DFT results

Formula	Space group	Case	Functional	Result
ZrCS	C2/m	+2% biaxial strain in the (001) plane, other dimensions held	PET-OMat-S (machine-learned potential)	strain energy 10.19 meV/atom; mean in-plane normal stress in the tension-positive convention 5.095 GPa
Sb2TaOsO8	I-4	-	SevenNet-l3i5 (machine-learned potential)	wavenumber of the lowest-lying optical phonon at the Brillouin zone centre (negative if imaginary) -93.67 cm^-1